## surface reaction SiH3N(CH3)2_ads → SiH2N(CH3)2_ads + H_ads on single-crystal Mo(110)
harmonic transition-state theory on rev-vdW-DF2 results
remark: this method missed its lab check on barriers; it probably has a faster way to split
log10 of the forward rate constant in s⁻¹ (200 °C): 12.9
log10 of the forward rate constant in s⁻¹ (300 °C): 12.9
log10 of the forward rate constant in s⁻¹ (400 °C): 13.0
log10 of the backward rate constant in s⁻¹ (300 °C, per site at unit coverages): 9.8
log10 of the reaction probability per collision from the gas (300 °C): 0.0

## Si-O bond-breaking step in wet etching of SiO2 (modeled by the Si(OSiH3)2Cl-OSiH3 cluster) by liquid water, associative reaction in pure water with 3 more waters included explicitly
ωB97M-V/SMD//B3LYP-D4 results
remark: this method missed its lab check
Gibbs energy of the fourth transition state relative to the separated reactants (Si-O breaks, 25 °C): 56.4 kJ/mol
Gibbs energy of the product complex relative to the separated reactants (25 °C): 29.5 kJ/mol

## amorphous InGaZnO4, O atom (bonded to 2 In and 1 Zn; 2.94 Å from the defect) at an O vacancy (charge 0; the missing O was bonded to 1 In, 1 Ga and 2 Zn; nearest metals In at 1.7 Å, Ga at 1.7 Å, Zn at 2.4 Å, Zn at 2.8 Å and In at 3.6 Å)
LAK on r2SCAN geometries results
remark: such values missed their lab check; a learned potential made the glass
quadrupole coupling C_Q of ¹⁷O: 3.71 MHz

## SiC [P63mc], cleavage through a sheet of interstitial H in the (0001) plane, 4H polytype, 24.4 H per nm² or 2 per primitive cell of the plane, neutral cell, cut between atomic planes 1.89 Å apart, with Si outermost on one side and C on the other
r²SCAN results
remark: not checked against measurements; may depend on the slab's thickness; the guests by themselves already part the crystal
change in the rigid work of separation per H atom (from the pure crystal's): -1.89 eV

## monoclinic HfO2 [P21/c, monoclinic], N-N pair (NO–NO), charge +3, spin 1/2, on the O site with 3 Hf at a mean 2.08 Å and the O site with 3 Hf at a mean 2.08 Å, about C1 symmetry, nucleus: N with 1 N at 1.18 Å and 3 Hf at 2.33 to 2.84 Å, part of the defect and with the most spin, mean of 2 alike
r2SCAN on HSE06 geometries results
quadrupole coupling eQVzz/h of ¹⁴N: 3.89 MHz
net spin on the atom (in its Voronoi cell): 0.388 electrons

## pristine α-Al2O3(0001), band of the rock of CH3 bonded to N (the 3rd highest in wavenumber of 3 such; 2 modes per cell) at the reacting site after the step SiMe3(NMe2) → SiMe3* + NMe2*, in-plane cell area of 1.4 nm²
rev-vdW-DF2 results
remark: such values missed their lab check in r2SCAN+rVV10; the product may have lower forms
harmonic wavenumber (intensity-weighted mean): 1063 cm-1

## Cu(100), with half a layer of Cl in fourfold hollows (c(2×2)), recoil ejection of Cl from the surface, one trajectory with 3.755 eV imparted along the outward normal to the topmost atom, Cl, held to the surface by 4 Cl-Cu bonds, 1.01 nm² surface cell at 0 K
r2SCAN molecular dynamics results
remark: the fragment may still share charge with the slab where its flight was stopped
gain in potential energy (at 13.28 fs): 0.60 eV
gain in potential energy (at 24.74 fs): 1.30 eV
gain in potential energy (at 40.91 fs): 1.99 eV
gain in potential energy (at 60.56 fs): 2.48 eV
gain in potential energy (at 79.95 fs): 2.74 eV
gain in potential energy (at 106.24 fs): 2.89 eV

## rutile MgF2, Y substituting for Mg (YMg)
DD-RSH-CAM results
remark: a lower state may be missing; this method missed its lab check on levels
zero phonon line (hole capture at charge 0): 12.15 eV
relaxation energy (hole capture at charge 0): 1.65 eV
mean phonon energy (hole capture at charge 0): 59 meV
lower bound on the Huang Rhys factor (hole capture at charge 0): 27.8
classical barrier to nonradiative capture (hole capture at charge 0): 16.67 eV
emission peak if radiative (hole capture at charge 0): 10.50 eV